Calculated properties

* hexagonal Sc3Sb2Te [P6_3/mmc, #194], uniaxial strain ε = -1% along [1-100]: DFT-PBEsol volume 24.5 Å³ per atom
* AgCu2In5 [Cm]: DFT-PBEsol volume 20.0 Å³ per atom
* monoclinic Nb2MoTe6 [C2/m, #12]: rev-vdW-DF2 volume 26.5 Å³ per atom
* orthorhombic V3BC3 [Imm2, #44]: DFT-HSE06 volume 7.9 Å³ per atom
* cubic Au2ZnGa3 [Pn-3m, #224]: DFT-r2SCAN volume 18.5 Å³ per atom
* tetragonal Ba2TlNbO6 [I4/m, #87]: DFT-PBEsol volume 14.7 Å³ per atom
* trigonal MoRuIrO6 [P3m1, #156]: DFT-r2SCAN volume 9.7 Å³ per atom
* rhombohedral PbWF6 [R-3, #148]: PET-OMat-S (machine-learned potential) (remark: doubtful: it relaxed to a cell whose proportions differ from the given one's by over 8%) volume 21.0 Å³ per atom
* rhombohedral In3Ga4P3Sb4 [R3m, #160], P = 4 GPa: DFT-PBEsol volume 25.6 Å³ per atom
* AlIr2Cu21 [P2/m]: DFT-r2SCAN volume 11.8 Å³ per atom
* monoclinic HfTaTi2O8 [C2/m, #12]: DFT-PBEsol volume 11.3 Å³ per atom
* orthorhombic FePt2Zn [Pmmm, #47], parallel spins: DFT-PBEsol volume 13.8 Å³ per atom
* orthorhombic Cd2Zn2SeTe3 [Fmm2, #42]: Stillinger-Weber (force field) volume 29.5 Å³ per atom
* monoclinic WMoSe4 [Pm, #6]: SevenNet-0+D3(BJ) (machine-learned potential) volume 20.1 Å³ per atom
* tetragonal CsZn4P2As [P4/mmm, #123]: MS0 volume 22.1 Å³ per atom
* rhombohedral InGaP2 [R3m, #160], ordered R3m structure with 12% unlike-atom pairs: DFT-PBEsol volume 22.7 Å³ per atom